DFT results

[r2SCAN] MgMn₅As₄ in P3̄m1, #164: ΔHf = -0.48 eV per atom